Simulation summary

3C-carborundum, oxygen at the carbon position, polytype: 3C, defect charge: +1, total spin: 1/2, approx. defect point group: Td by PBEsol on HSE06 geometries (remark: the cell is far too small for this state) => net spin on all the C atoms 0.23 electrons, net spin on all the O atoms 0.02 electrons, net spin on all the Si atoms 0.74 electrons